Computed values

non-crystalline SiO$_{2}$ with 4.1 surface OH groups per square nanometer, reaction [C6H5O3P]H* + Ru(EtCp)2 → [C6H5O3P]Ru(EtCp)* + EtCpH (Ru(EtCp)2 = bis(ethylcyclopentadienyl)ruthenium) at a full inhibitor layer of phenylphosphonic acid (bound by PhPO3H2 + OH* → PC6H6O3* + H2O; 3.4 per nm²), less one molecule per cell,, in-plane cell area 1.45 nm², pressure of the gas 10 Pa / transition-state theory on ωB97M-V//r²SCAN+rVV10 (remark: not checked against measurements; an unconfirmed saddle; one patch of a glass that a learned potential made; the separated products may be too high; the slab has a lower form; with estimated vibrations) / lg(r$_{net}$ / s⁻¹) per site, competing pathways excluded, T = 150 °C: -27.3 / lg(r$_{net}$ / s⁻¹) per site, competing pathways excluded, T = 250 °C: -22.8 / lg(r$_{net}$ / s⁻¹) per site, competing pathways excluded, T = 350 °C: -19.6
bare amorphous HfO2, reaction [C6H5N]H* + Hf(NMe2)4 → [C6H5N]Hf(NMe2)3* + HNMe2 (Hf(NMe2)4 = tetrakis(dimethylamido)hafnium) at a full inhibitor layer of aniline (bound by aniline → C6H6N* + H*; 1.7 per nm²), 1.19 nm² cell, gas at 10 Pa / transition-state theory on ωB97M-V//r²SCAN+rVV10 (remark: not checked against measurements; one patch of a glass that a learned potential made; with estimated vibrations) / lg(r$_{net}$ / s⁻¹) per site, competing pathways excluded, T = 150 °C: -12.9 / lg(r$_{net}$ / s⁻¹) per site, competing pathways excluded, T = 250 °C: -9.0 / lg(r$_{net}$ / s⁻¹) per site, competing pathways excluded, T = 350 °C: -8.4
bare TiN(100) surface, reaction MoOCl4 → MoOCl3* + Cl* at a full inhibitor layer of 3-hexyne (bound by hexyne → C6H9* + ½ H2; 2.8 per nm²), less one molecule per cell,, in-plane cell area 1.78 nm², pressure of the gas 10 Pa / transition-state theory on r²SCAN+rVV10 (remark: not checked against measurements; its electronic state is in doubt; the product can fall back, so it assumes a further step that takes 1 s; with estimated vibrations) / lg(r$_{net}$ / s⁻¹) per site, competing pathways excluded, T = 250 °C: -4.3 / lg(r$_{net}$ / s⁻¹) per site, competing pathways excluded, T = 400 °C: -3.2 / lg(r$_{net}$ / s⁻¹) per site, competing pathways excluded, T = 550 °C: -2.5
clean Ru(0001) surface, reaction Hf(NMe2)4 → C8H23HfN4* + H* (by C-H scission; Hf(NMe2)4 = tetrakis(dimethylamido)hafnium) at a full inhibitor layer of 1,3-diisopropylimidazol-2-ylidene (bound by IiPr → C9H15N2* + ½ H2; 1.9 per nm²), in-plane cell area 1.57 nm², pressure of the gas 10 Pa / transition-state theory on optB88-vdW//r²SCAN+rVV10 (remark: not checked against measurements; a product has no bond to the surface, and might desorb; assumes that the H is carried off; with estimated vibrations) / lg(r$_{net}$ / s⁻¹) per site, competing pathways excluded, T = 150 °C: -12.6 / lg(r$_{net}$ / s⁻¹) per site, competing pathways excluded, T = 250 °C: -11.5 / lg(r$_{net}$ / s⁻¹) per site, competing pathways excluded, T = 350 °C: -10.7
a-Al$_{2}$O$_{3}$ surface covered with fluorine at 7.2 atoms/nm², reaction Ru(dmbd)(CO)3 → Ru(dmbd)(CO)2* + CO (Ru(dmbd)(CO)3 = tricarbonyl(2,3-dimethylbutadiene)ruthenium), in-plane cell area 1.11 nm², pressure of the gas 10 Pa / transition-state theory on HSE06-D3(BJ)//r²SCAN+rVV10 (remark: r2SCAN+rVV10 missed its lab check on sticking probabilities; one patch of a glass that a learned potential made; the slab has a lower form) / lg(r$_{net}$ / s⁻¹) per site, competing pathways excluded, T = 150 °C: -5.8 / lg(r$_{net}$ / s⁻¹) per site, competing pathways excluded, T = 250 °C: -4.9 / lg(r$_{net}$ / s⁻¹) per site, competing pathways excluded, T = 350 °C: -4.2 / lg(r$_{net}$ / s⁻¹) per site, competing pathways excluded, T = 450 °C: -3.7
clean Cu(110) surface, reaction Ru(EtCp)2 → C14H17Ru* + H* (by C-H scission; Ru(EtCp)2 = bis(ethylcyclopentadienyl)ruthenium) at a full inhibitor layer of (dimethylamino)trimethylsilane (bound by SiMe3(NMe2) → SiC5H14N* + ½ H2; 1.9 per nm²), less one molecule per cell,, in-plane cell area 1.08 nm², pressure of the gas 10 Pa / transition-state theory on rev-vdW-DF2//r²SCAN+rVV10 (remark: not checked against measurements; assumes that the H is carried off; with estimated vibrations) / lg(r$_{net}$ / s⁻¹) per site, competing pathways excluded, T = 150 °C: -1.6 / lg(r$_{net}$ / s⁻¹) per site, competing pathways excluded, T = 250 °C: -1.1 / lg(r$_{net}$ / s⁻¹) per site, competing pathways excluded, T = 350 °C: -1.0
clean W(110) surface, reaction C8H20NSi* → CH2* + C7H18NSi* at a full inhibitor layer of butyl(dimethylamino)dimethylsilane (bound by SiMe2(nBu)(NMe2) → SiC8H20N* + ½ H2; 2.0 per nm²), surface cell area 1.48 nm² / transition-state theory on r²SCAN+rVV10 (remark: this method missed its lab check on layers' densities and losses; faster ways of decomposing weren't searched; the product can fall back, so it assumes a further step that takes 1 s; the products may lie far above their lowest places; with estimated vibrations) / lg(r$_{net}$ / s⁻¹) per site, competing pathways excluded, T = 150 °C: 10.7 / lg(r$_{net}$ / s⁻¹) per site, competing pathways excluded, T = 250 °C: 8.7 / lg(r$_{net}$ / s⁻¹) per site, competing pathways excluded, T = 350 °C: 7.2 / lg(r$_{net}$ / s⁻¹) per site, competing pathways excluded, T = 450 °C: 6.1
clean Co(0001) surface, reaction C4H7O* → C3H7* + CO* at a full inhibitor layer of butanal (bound by butanal → C4H7O* + ½ H2; 6.1 per nm²), surface cell area 1.47 nm² / transition-state theory on rev-vdW-DF2//r²SCAN+rVV10 (remark: r2SCAN+rVV10 missed its lab check on layers' densities and losses; the product can fall back, so it assumes a further step that takes 1 s; the products may lie far above their lowest places; with estimated vibrations) / lg(r$_{net}$ / s⁻¹) per site, competing pathways excluded, T = 150 °C: -3.4 / lg(r$_{net}$ / s⁻¹) per site, competing pathways excluded, T = 250 °C: -2.7 / lg(r$_{net}$ / s⁻¹) per site, competing pathways excluded, T = 350 °C: -2.3 / lg(r$_{net}$ / s⁻¹) per site, competing pathways excluded, T = 450 °C: -2.0
bare Mo(110), reaction [C8H17O3P]H* + MoCl5 → [C8H17O3P]MoCl4* + HCl at a full inhibitor layer of octylphosphonic acid (bound by OctPO3H2 → PC8H18O3* + ½ H2; 5.9 per nm²), 1.54 nm² cell, gas at 10 Pa / transition-state theory on optB88-vdW//r²SCAN+rVV10 (remark: not checked against measurements; from a constrained structure, not a true saddle; the adsorbed precursor is ionized, so this holds only at about one per cell; the final products' energy is unknown; with estimated vibrations) / lg(r$_{net}$ / s⁻¹) per site, competing pathways excluded, T = 250 °C: -69.7 / lg(r$_{net}$ / s⁻¹) per site, competing pathways excluded, T = 400 °C: -54.4 / lg(r$_{net}$ / s⁻¹) per site, competing pathways excluded, T = 550 °C: -44.7